{"compound": "gaseous InMe(tBu)⁻", "system": "singlet, anion of: (tert-butyl)(methyl)indium", "method": "ωB97X-D3(BJ)", "zero-point energy [eV]": 4.158}
{"compound": "gaseous Ir(PF3)3⁺", "system": "singlet, cation of: tris(trifluorophosphine)iridium", "method": "ωB97X-D3(BJ)", "zero-point energy [eV]": 0.928}
{"compound": "gaseous SiCl3(dmae)⁺", "system": "doublet, cation of: trichloro(2-dimethylaminoethoxy)silane", "method": "ωB97X-D3(BJ)", "zero-point energy [eV]": 4.107}
{"compound": "gaseous HfCpF⁺", "system": "doublet, cation of: (cyclopentadienyl)fluorohafnium", "method": "ωB97X-D3(BJ)", "zero-point energy [eV]": 2.361}
{"compound": "gaseous Pd(CO)2⁺", "system": "doublet, cation of: dicarbonylpalladium", "method": "ωB97X-D3(BJ)", "zero-point energy [eV]": 0.422, "min. harmonic vib. freq. [cm-1]": 69, "highest harmonic frequency [cm-1]": 2350}
{"compound": "gaseous Ir(NH2)⁻", "system": "doublet, anion of: amidoiridium", "method": "ωB97X-D3(BJ)", "zero-point energy [eV]": 0.654}
{"compound": "gaseous WPhCl5", "system": "name: pentachloro(phenyl)tungsten", "method": "ωB97X-D3(BJ)", "zero-point energy [eV]": 2.673}
{"compound": "gaseous CaF⁻", "system": "singlet, anion of: calcium monofluoride", "method": "ωB97X-D3(BJ)", "zero-point energy [eV]": 0.031, "harmonic frequency [cm-1]": 496}
{"compound": "gaseous RuBr2(CO)2⁻", "system": "doublet, anion of: dibromodicarbonylruthenium", "method": "ωB97X-D3(BJ)", "zero-point energy [eV]": 0.504, "min. harmonic vib. freq. [cm-1]": 32, "highest harmonic frequency [cm-1]": 2110}
{"compound": "gaseous BHMeCl⁺", "system": "doublet, cation of: chloro(methyl)borane", "method": "ωB97X-D3(BJ)", "zero-point energy [eV]": 1.260, "min. harmonic vib. freq. [cm-1]": 122, "highest harmonic frequency [cm-1]": 3242}
{"compound": "gaseous CH2=CHCN⁺", "system": "doublet, cation of: acrylonitrile", "method": "ωB97X-D3(BJ)", "zero-point energy [eV]": 1.343, "min. harmonic vib. freq. [cm-1]": 214, "highest harmonic frequency [cm-1]": 3277}
{"compound": "gaseous ZnMe(SMe)⁻", "system": "doublet, anion of: (methanethiolato)(methyl)zinc", "method": "ωB97X-D3(BJ)", "remark": "the ion is at best metastable", "zero-point energy [eV]": 1.975}
{"compound": "gaseous Sb(OH)3⁺", "system": "doublet, cation of: trihydroxoantimony", "method": "ωB97X-D3(BJ)", "zero-point energy [eV]": 1.068, "min. harmonic vib. freq. [cm-1]": 147, "highest harmonic frequency [cm-1]": 3795}
{"compound": "gaseous CoS⁺", "system": "quintet, cation of: cobalt monosulfide", "method": "ωB97X-D3(BJ)", "zero-point energy [eV]": 0.027, "harmonic frequency [cm-1]": 428}
{"compound": "gaseous YEtCl2⁻", "system": "doublet, rearranged, anion of: dichloro(ethyl)yttrium", "method": "ωB97X-D3(BJ)", "zero-point energy [eV]": 1.749}
{"compound": "gaseous As2⁺", "system": "doublet, cation of: diarsenic", "method": "ωB97X-D3(BJ)", "zero-point energy [eV]": 0.027, "harmonic frequency [cm-1]": 442}